First-principles data

Formula; System; Theory; Remark; Absolute IR intensity A per cell (E ∥ surface, both directions summed) [km/mol]
(101) surface of α-cristobalite SiO₂ with 4.9 Q³ silanols/nm²; "band of the bend of OH bonded to Si (mixed with the Si-O stretch of OH bonded to Si; the 3rd highest in wavenumber of 3 such; 2 modes per cell) at the reacting site before the step Sn-O-H* + HfCl4 → Sn-O-HfCl3* + HCl (earlier: SnCl4 binds at O-H and loses Cl as HCl, then H2O replaces the grafted group's Cl with OH, releasing HCl (three times)), 1.6 nm² surface cell"; PBEsol; "not checked against measurements; rough, from few k-points"; 130